Calculated properties

wurtzite GaN (P63mc), Na on Ga's site, charge +1, spin 3/2, about C3v symmetry, nucleus: Ga with 4 N at 1.94 to 2.01 Å, 4.95 Å from the atom with the most spin
functional: HSE06 hybrid DFT
quadrupole coupling eQVzz/h of ⁶⁹Ga: 15.2 MHz
field-gradient asymmetry η: 0.00
net spin on the atom (in its Voronoi cell): 0.000 electrons